First-principles data

formula  case  functional  remark  energy relative to 0.5 rock-salt SrO + 0.5 rock-salt BaO [meV per formula unit]
rocksalt SrO/BaO (111) superlattice  alternating 2 and 2 cation planes, zero stress  HSE06 on r²SCAN+rVV10 geometries  not checked against measurements  46.2